Calculated properties

H/Si(100)-(2×1) with one H at each end of every dimer, reaction Si-H* + InCl3 → Si-InCl2* + HCl (ligand exchange on a hydrogen-ended surface), 1.18 nm² supercell | transition-state theory on RPBE//r2SCAN+rVV10 (remark: not checked against measurements; a higher saddle may lie on the way; other bonds change too) | log10 of the gas-surface reaction rate per available site (s⁻¹) at a reactant partial pressure of 1 Torr and 100 °C: -16.5 | log10 of the gas-surface reaction rate per available site (s⁻¹) at a reactant partial pressure of 1 Torr and 200 °C: -12.7 | log10 of the gas-surface reaction rate per available site (s⁻¹) at a reactant partial pressure of 1 Torr and 300 °C: -10.2 | log10 of the gas-surface reaction rate per available site (s⁻¹) at a reactant partial pressure of 1 Torr and 400 °C: -8.3
clean α-quartz SiO₂(0001) terminated with Si–O–Si bridges, reaction NH3 → NH2* + H* (dissociative adsorption), 1.44 nm² supercell | transition-state theory on r2SCAN+rVV10 (remark: this method missed its lab check on barriers; another bond may react more easily; may be largely strain; the saddle may be that of another motion) | log10 of the gas-surface reaction rate per available site (s⁻¹) at a reactant partial pressure of 1 Torr and 100 °C: -26.3 | log10 of the gas-surface reaction rate per available site (s⁻¹) at a reactant partial pressure of 1 Torr and 200 °C: -20.3 | log10 of the gas-surface reaction rate per available site (s⁻¹) at a reactant partial pressure of 1 Torr and 300 °C: -16.4 | log10 of the gas-surface reaction rate per available site (s⁻¹) at a reactant partial pressure of 1 Torr and 400 °C: -13.6 | log_10 k(100 °C) for barrier crossing by the adsorbed reactant (k in s⁻¹): -17.5
H-terminated Ge(110) (one H per surface Ge atom), etch step (*Ge)(*GeH)2GeH + HBr(g) → (*GeH)2GeHBr + *GeH (HBr breaking the Ge-Ge back bond), 1.36 nm² surface cell | transition-state theory on r2SCAN+rVV10 (remark: this method missed its lab check on barriers) | log10 of the forward rate per vacant site (s⁻¹) from the gas at a reactant partial pressure of 1 Torr and 25 °C: -26.3 | log10 of the forward rate per vacant site (s⁻¹) from the gas at a reactant partial pressure of 1 Torr and 250 °C: -13.6 | log10 of the forward rate per vacant site (s⁻¹) from the gas at a reactant partial pressure of 1 Torr and 600 °C: -6.7 | log10 of the forward rate constant (s⁻¹) at 25 °C, starting from the adsorbed reactant: -19.2 | log10 of the forward rate constant (s⁻¹) at 250 °C, starting from the adsorbed reactant: -5.6
Si₃N₄ (amorphous, surface F: 4.3 nm⁻², surface NH: 4.3 nm⁻²), etch step (*N)SiF3 + CH3F(g) → *N(CH3) + SiF4(g) (CH3F breaking the last Si-N back bond; once the site has reacted with 2 HF), reacting Si initially has nearest neighbors F at 1.57, 1.58 and 1.58 Å and N at 1.67 Å and loses its bond to the one at 1.67 Å, 1.16 nm² cell | transition-state theory on HSE06-D3(BJ)//r2SCAN+rVV10 (remark: r2SCAN+rVV10 missed its lab check on barriers; its edge-sharing tetrahedra may be unusually reactive; one patch of a glass that a learned potential made; one site of one small amorphous model; the surface is metastable, as it has a lower form) | log10 of the forward rate per vacant site (s⁻¹) from the gas at a reactant partial pressure of 1 Torr and 25 °C: -42.6 | log10 of the forward rate per vacant site (s⁻¹) from the gas at a reactant partial pressure of 1 Torr and 250 °C: -23.8 | log10 of the forward rate per vacant site (s⁻¹) from the gas at a reactant partial pressure of 1 Torr and 600 °C: -13.5 | log10 of the forward rate constant (s⁻¹) at 25 °C, starting from the adsorbed reactant: -38.6 | log10 of the forward rate constant (s⁻¹) at 250 °C, starting from the adsorbed reactant: -17.5 | log10 of the forward rate constant (s⁻¹) at 600 °C, starting from the adsorbed reactant: -6.2
otherwise H-covered Ge(001)-2×1, reaction SiH3CH3(g) → SiH3* + CH3* (dissociative adsorption; SiH3 goes to the Sn atom and CH3 to the Ge atom) at neighbouring atoms of two dimers in one row (bare Ge and bare Sn), 2.56 nm² cell | transition-state theory on RPBE//r2SCAN+rVV10 (remark: r2SCAN+rVV10 missed its lab check on barriers) | log10 of the rate in s⁻¹ per unoccupied site for gas-phase reactant at 1 Torr crossing the barrier at 300 °C: -13.8 | log10 of the rate in s⁻¹ per unoccupied site for gas-phase reactant at 1 Torr crossing the barrier at 400 °C: -11.6 | log10 of the rate in s⁻¹ per unoccupied site for gas-phase reactant at 1 Torr crossing the barrier at 500 °C: -9.9